First-principles data

HSE06 predicts that CsK2Br3 (space group I4/mmm, tetragonal) has a bulk modulus of 12 GPa.
PBEsol gives YCuS2 (space group P3m1, trigonal) a bulk modulus of 85 GPa.
PET-MAD-S 1.6 (machine-learned potential) gives Zr2NbTi3Ge2Si (space group Amm2, orthorhombic) a bulk modulus of 126 GPa.
PBEsol gives MgAg3In3 (space group R-3, rhombohedral) a bulk modulus of 65 GPa.